r²SCAN+rVV10 run on alpha-Ga4GeO8 finished: formation energy = -2.1 eV per atom
PBEsol run on In1 Pt4 Sr1 (space group #216) finished: formation energy = -0.6 eV per atom
rev-vdW-DF2 run on Sc2O2BrI (space group P4mm) finished: formation energy = -2.9 eV per atom
rev-vdW-DF2 run on Ca1 Cu4 In1 (space group #216) (remark: doubtful: it includes the strain energy of another functional's geometry) finished: formation energy = -0.2 eV per atom
r²SCAN-L run on Cd1 Pb1 Sn2 Te4 (space group #10) (remark: doubtful: it includes the strain energy of another functional's geometry) finished: formation energy = -0.3 eV per atom
PET-OMat-S+D3(BJ) (machine-learned potential) run on Be1 Na1 P1 (space group #129) finished: formation energy = -0.5 eV per atom
MS2 run on Mn1 Ru3 Sn8 (space group #89) (remark: doubtful: it includes the strain energy of another functional's geometry) finished: formation energy = -0.2 eV per atom
r2SCAN run on Ru5 Ta1 (space group #189) finished: formation energy = -0.1 eV per atom
r²SCAN+rVV10 run on HfZrTiS2Se4 (space group Cm) (remark: doubtful: it includes the strain energy of another functional's geometry) finished: formation energy = -1.6 eV per atom
revTPSS run on Au1 Pt2 Zn1 (space group #123) (remark: doubtful: it includes the strain energy of another functional's geometry) finished: formation energy = -0.3 eV per atom
r²SCAN-L run on Al1 Cu3 Ga2 (space group #123) finished: formation energy = 0.0 eV per atom
vdW-DF3-opt1 run on Hf4 N2 P1 Sn1 (space group #187) finished: formation energy = -1.4 eV per atom
SevenNet-l3i5 (machine-learned potential) run on Ba1 Eu4 Li1 (space group #123) finished: formation energy = 0.0 eV per atom
PBEsol run on Al5 Bi3 Se3 (space group #25) finished: formation energy = -0.2 eV per atom
r2SCAN run on InGaAl2P4 (space group P-42m) finished: formation energy = -0.6 eV per atom
PBEsol run on Sr3CaPt6Cu2 (space group R3m) finished: formation energy = -0.7 eV per atom
SCAN run on Ca6 S8 Sn1 (space group #225) finished: formation energy = -2.1 eV per atom
PBEsol run on Al1 Ta1 W2 (space group #131) finished: formation energy = -0.1 eV per atom
PBEsol run on H1 Na2 P1 S4 (space group #1) finished: formation energy = -0.7 eV per atom
LDA run on Al1 As2 Ga2 In1 N2 (space group #8) (remark: doubtful: it includes the strain energy of another functional's geometry) finished: formation energy = -0.4 eV per atom
HSE06 run on Mo1 N2 Zr1 (space group #174) (remark: doubtful: it includes the strain energy of another functional's geometry) finished: formation energy = -1.1 eV per atom
MACE-MPA-0 (machine-learned potential) run on Co1 Nb3 (space group #223) finished: formation energy = 0.0 eV per atom
WC run on Ag1 Ca1 Zn2 (space group #166) (remark: doubtful: it includes the strain energy of another functional's geometry) finished: formation energy = -0.2 eV per atom
SevenNet-l3i5 (machine-learned potential) run on Hg1 Pb3 S6 Sn2 (space group #12) finished: formation energy = -0.4 eV per atom
HSE06 run on AlB2-type BaGa2 finished: formation energy = -0.5 eV per atom
r²SCAN+SOC run on B2 LuZn (space group #221) finished: formation energy = -0.4 eV per atom
LDA run on Cd1 Na1 S4 Sn1 Tl1 (space group #82) (remark: doubtful: it relaxed to a cell whose proportions differ from the given one's by over 8%) finished: formation energy = -0.7 eV per atom
PBEsol run on Na3 O3 Sc1 (space group #221) finished: formation energy = -2.1 eV per atom
PBEsol run on Ga1 Ti1 (space group #62) finished: formation energy = -0.5 eV per atom
vdW-DF2 run on Cd1 Hg1 Se2 (space group #160) finished: formation energy = -0.3 eV per atom
r²SCAN+SOC run on W2TaSi6 (space group Fmmm) finished: formation energy = -0.3 eV per atom
SOGGA run on Hf3Ru2Ni (space group P4/mmm) finished: formation energy = -0.6 eV per atom